DFT results

Within r2SCAN meta-GGA, Y₂Pt₂Ge [C2/c] is found to have a formation energy from the elements of -1.2 eV per atom.
Ti4Nb4Zn [I4/mmm] was studied in r2SCAN meta-GGA, where its formation energy from the elements equals 0.0 eV per atom.
Within r2SCAN meta-GGA, Ra₂LuRuO₆ [Fm3̄m] is found to have a formation energy from the elements of -2.7 eV per atom.
Ag₁₃Al₃ [Amm2] was studied in r2SCAN meta-GGA, where its formation energy from the elements equals 0.0 eV per atom.
Within r2SCAN meta-GGA, V₃Rh₅Pd [P6₃/mcm] is found to have a formation energy from the elements of -0.3 eV per atom.
Within r2SCAN meta-GGA, La₂Ni₄CuSb₃ [P4̄m2] is found to have a formation energy from the elements of -0.7 eV per atom.
Within r2SCAN+rVV10, TlPb₂Cl₅ [P2₁/c] is found to have a formation energy from the elements of -1.4 eV per atom.
Sr₈RhGa₂ [C2/m] was studied in r2SCAN meta-GGA, where its formation energy from the elements equals -0.2 eV per atom.
Within r2SCAN meta-GGA, Ce₂SnO₂ [I4/mmm] is found to have a formation energy from the elements of -2.7 eV per atom.
Within r2SCAN meta-GGA, HfTiRuRh [F-43m] is found to have a formation energy from the elements of -0.8 eV per atom.
Within r2SCAN meta-GGA, Y₂NiPd₃Ga₄ [P4̄m2] is found to have a formation energy from the elements of -0.8 eV per atom.
Co₂Zn₂Ge [P3̄m1] was studied in r2SCAN meta-GGA, where its formation energy from the elements equals 0.0 eV per atom.